V_N near the SiO₂/Si₃N₄ interface, 0.7 Å from interface 1 in a-Si₃N₄, coordinated by 3 Si / r2SCAN meta-GGA (remark: one site in one model; a metastable level in HSE06; the same calculation in HSE06 missed its lab check) / (0/-1) charge transition level above the VBM of amorphous Si₃N₄: 2.20 eV